Calculated properties

Q: What does TM give for YAg5 (space group C2/m) (on the lattice of ScAg5)?
A: The D(E) averaged from about 0.2 eV below to about 0.2 eV above E_F is 0.442 states/eV per atom.

Task: estimate the DFT-PBEsol result for Au₂CuAl₄ (space group C2/m, monoclinic) (at p = 1 GPa).
Answer: D(E) averaged from about 0.2 eV below to about 0.2 eV above E_F 0.285 states/eV per atom

Q: What does r²SCAN+rVV10 give for Zr₅Mo₂ (space group I4/mmm, tetragonal) (in the unit cell of Nb₅Mo₂)?
A: The D(E) averaged from about 0.2 eV below to about 0.2 eV above E_F is 1.273 states/eV per atom.

Q: What does DFT-PBEsol give for RhPt₈ (space group I4/mmm, tetragonal)?
A: The D(E) averaged from about 0.2 eV below to about 0.2 eV above E_F is 1.837 states/eV per atom, the shear modulus (VRH average) is 78.39 GPa, the modulus of elasticity (Hill average) is 215.7 GPa, the C11 is 400.9 GPa, the C12 is 219.9 GPa and the C13 is 248.6 GPa.

Task: estimate the BLYP result for Ir₃Ni₂Cu (space group P3m1, trigonal).
Answer: D(E) averaged from about 0.2 eV below to about 0.2 eV above E_F 1.310 states/eV per atom

Task: estimate the DFT (LDA) result for RbNaAuBr₄ (space group Pmmm, orthorhombic).
Answer: D(E) averaged from about 0.2 eV below to about 0.2 eV above E_F 0.241 states/eV per atom

Q: What does PBEsol+D3(BJ) give for BaCaP (space group P4/nmm, tetragonal)?
A: The D(E) averaged from about 0.2 eV below to about 0.2 eV above E_F is 1.021 states/eV per atom.

Q: What does SOGGA give for Lu3RuGa2Zn3 (space group P-62m) (on the lattice of Sc3RuGa2Zn3)?
A: The D(E) averaged from about 0.2 eV below to about 0.2 eV above E_F is 0.821 states/eV per atom.